| Crystal | Case | Method | Remark | Result |
|---|---|---|---|---|
| single Co adatom on Co(0001) at −1.5% biaxial strain | - | RPBE | - | distance to the nearest Co atom (at its lowest site) 2.28 Å; height above the clean surface's outermost atom (at its lowest site) 1.76 Å; Bader charge (at its lowest site) 0.08 e; magnitude of its Hirshfeld spin moment (at its lowest site) 2.16 μB; energy in the hcp hollow less that in the fcc hollow -0.088 eV |
| glassy Ga2O3 | H atom (neighbours Ga at 1.58 Å (which has 3 O); nearest O at 2.79 and 2.94 Å) at an O vacancy holding one H (charge 0; as H on metal; the missing O was bonded to 3 Ga; nearest metals Ga at 1.9 Å, Ga at 2.0 Å, Ga at 2.4 Å, Ga at 3.4 Å and Ga at 3.6 Å) | HSE06 on r2SCAN geometries | not checked against measurements; a learned potential made the glass; it may ionize in a larger cell; this form is never the stable one in HSE06 | isotropic ¹H hyperfine coupling -39.8 MHz; principal ¹H hyperfine value (smallest in size) -11.9 MHz; principal ¹H hyperfine value (middle in size) -53.3 MHz; principal ¹H hyperfine value (largest in size) -54.0 MHz |